We ran DFT-PBEsol on the (110) surface of Rh4PdAl5 in P4/mmm (4.2 Å film) and found that its surface energy γ is 2.09 J/m^2.
When Ge2O6Zr(10-11) surface in P-31m (12.4 Å thick layer) is calculated with DFT-HSE06, the surface energy γ is 1.14 J/m^2.
We ran DFT-HSE06 on the (010) surface of FeCo5Ni12 in Cmmm (10.5 Å film) (remark: doubtful: it includes the strain energy of another functional's geometry) and found that its surface energy γ is 1.86 J/m^2.
When the (11-20) surface of MgCuAs in P3m1 (4.1 Å film) is calculated with DFT-r2SCAN, the surface energy γ is 0.79 J/m^2.
We ran DFT-r2SCAN on MgScY(100) surface in P4/nmm (8.4 Å thick layer) and found that its surface energy γ is 1.15 J/m^2.
We ran vdW-DF-C09 on lanthanum cobalt oxyphosphide(100) surface in P4/nmm (3.9 Å thick layer) (remark: doubtful: it includes the strain energy of another functional's geometry) and found that its surface energy γ is 1.44 J/m^2.
When L10 CoNi(110) surface in P4/mmm (5.1 Å thick layer) is calculated with EAM (force field), the surface energy γ is 2.82 J/m^2.
We ran GAM on CoGe2Hf(101) surface in P4/nmm (10.4 Å thick layer) (remark: doubtful: it includes the strain energy of another functional's geometry) and found that its surface energy γ is 1.68 J/m^2.
We ran DFT-PBEsol on IrNi5(010) surface in Cm (6.4 Å thick layer) and found that its surface energy γ is 2.75 J/m^2.
When corundum-type indium oxide(11-20) surface in R-3c (8.3 Å thick layer) is calculated with DFT-HSE06, the surface energy γ is 1.36 J/m^2.
When the (010) surface of RbInP in C2/m (6.2 Å film) is calculated with DFT-PBEsol, the surface energy γ is 0.51 J/m^2.
When the (010) surface of Ag2H2F5 in Immm (9.6 Å film) is calculated with DFT-r2SCAN, the surface energy γ is 0.19 J/m^2.
We ran DFT-PBEsol on the (110) surface of Ta3Nb4 in I4/mmm (4.6 Å film) and found that its surface energy γ is 2.45 J/m^2.
When ordered Zr0.4Ti0.6N(010) surface in Immm (8.8 Å thick layer) is calculated with DFT (LDA) (remark: doubtful: it includes the strain energy of another functional's geometry), the surface energy γ is 1.77 J/m^2.
When the (110) surface of Ga2GeS in I-42d (11.9 Å film) is calculated with DFT-r2SCAN, the surface energy γ is 0.66 J/m^2.
When AgGaSe3Zn(010) surface in Cm (10.0 Å thick layer) is calculated with PBEsol+D3(BJ) (remark: doubtful: it includes the strain energy of another functional's geometry), the surface energy γ is 0.64 J/m^2.
When CuNiTa(11-20) surface in P-6m2 (6.2 Å thick layer) is calculated with rMS-RPBEl (remark: doubtful: it includes the strain energy of another functional's geometry), the surface energy γ is 2.57 J/m^2.
When ordered Cs1.5Rb0.5NaAs(11-20) surface in P3m1 (10.8 Å thick layer) is calculated with DFT-PBEsol, the surface energy γ is 0.27 J/m^2.
We ran DFT-PBEsol on the (100) surface of Au2Ag in Cmcm (6.1 Å film) and found that its surface energy γ is 1.20 J/m^2.
When the (10-10) surface of AuNiBi2 in P-3m1 (7.5 Å film) is calculated with DFT-HSE06 (remark: doubtful: it includes the strain energy of another functional's geometry), the surface energy γ is 0.49 J/m^2.
When BrF2KPb(100) surface in Cmcm (11.9 Å thick layer) is calculated with vdW-DF-cx (remark: doubtful: it includes the strain energy of another functional's geometry), the surface energy γ is 0.50 J/m^2.
We ran DFT (LDA) on Os2PuSi2(100) surface in I4/mmm (4.1 Å thick layer) (remark: doubtful: it includes the strain energy of another functional's geometry) and found that its surface energy γ is 2.50 J/m^2.
When Ba3Ga2Pt7(100) surface in C2/m (9.2 Å thick layer) is calculated with MACE-MPA-0 (machine-learned potential), the surface energy γ is 0.90 J/m^2.
We ran DFT-r2SCAN on Cu5ScY4(110) surface in P4/mmm (7.2 Å thick layer) and found that its surface energy γ is 1.24 J/m^2.